Calculated properties

lanthanum nickel telluride (La2Ni2Te) (R-3m, no. 166) was studied in r2SCAN, where its calculated density equals 6.91 g/cc, its cohesive energy equals 4.77 eV/atom and its D(E_F) equals 0.773 per eV per atom.
MoPr2B2O9 (P-1, no. 2) was studied in HSE06, where its calculated density equals 4.95 g/cc and its E_hull (compound itself excluded from the hull) equals 6 meV/atom.
GeW2O6 (P42/mnm, no. 136) (temperature: 300) was studied in r²SCAN+U (remark: without scattering by spins), where its lattice thermal conductivity along the most conductive direction at 300 K (BTE, r2SCAN+U) equals 15.55 W m-1 K-1, its r2SCAN+U BTE mean phonon thermal conductivity at 300 K neglecting phonon-isotope scattering equals 14.39 W m-1 K-1, its r2SCAN+U phonon thermal conductivity in the a direction at 300 K from Boltzmann transport theory equals 15.55 W m-1 K-1, its b-axis lattice thermal conductivity κ_l at T = 300 K from Boltzmann transport theory at the r²SCAN+U level equals 15.55 W m-1 K-1 and its c-axis lattice thermal conductivity at 300 K from the Boltzmann transport equation with r2SCAN+U equals 11.48 W m-1 K-1.
Within r²SCAN+rVV10, the (10-11) surface of NiAs-type MgTe (P63/mmc) is found to have a surface formation energy of 0.57 J m-2.